Calculated properties

The nitrogen–vacancy complex (N_i–Vac_La) in cubic Al2La (space group Fd-3m) was studied in GGA-PBEsol (remark: not checked against measurements), where its formation energy relative to that of N's most stable site (extreme Al-rich limit, where a native defect costs no energy) equals 0.53 eV, its formation energy relative to that of N's most stable site (extreme La-rich limit, where a native defect costs no energy) equals 2.92 eV and its formation energy relative to that of N's most stable site (chemical potentials midway between their two extremes) equals 1.73 eV.
Within RPBE, interstitial N next to a vacancy of Al in Al4Ca (space group I4/mmm) (vacancy on the 4e Al site, in a hole beside the vacant site) (remark: not checked against measurements) is found to have a formation energy relative to that of N's most stable site (extreme Al-rich limit, where a native defect costs no energy) of 0.55 eV, a formation energy relative to that of N's most stable site (extreme Ca-rich limit, where a native defect costs no energy) of 0.00 eV and a formation energy relative to that of N's most stable site (chemical potentials midway between their two extremes) of 0.23 eV.
Nitrogen in an interstitial position (N_i) in trigonal Cu2Al3 (space group P-3m1) (after kicking one copper atom out of its site) was studied in r²SCAN (remark: not checked against measurements; a lower pair with a displaced host atom isn't counted), where its formation energy relative to that of N's most stable site (extreme Cu-rich limit, where a native defect costs no energy) equals 0.00 eV, its formation energy relative to that of N's most stable site (extreme Al-rich limit, where a native defect costs no energy) equals 0.40 eV and its formation energy relative to that of N's most stable site (chemical potentials midway between their two extremes) equals 0.16 eV.
The nitrogen–vacancy complex (N_i–Vac_Si) in cubic OsSi (space group Pm-3m) was studied in RPBE (remark: not checked against measurements), where its formation energy relative to that of N's most stable site (extreme Os-rich limit, where a native defect costs no energy) equals 0.00 eV, its formation energy relative to that of N's most stable site (extreme Si-rich limit, where a native defect costs no energy) equals 1.94 eV and its formation energy relative to that of N's most stable site (chemical potentials midway between their two extremes) equals 0.06 eV.